DFT results

(111)-oriented fcc Au surface, 14.2 Å film by DFT (PBEsol) → density of states within about 0.2 eV of the Fermi level 0.295 states/eV per atom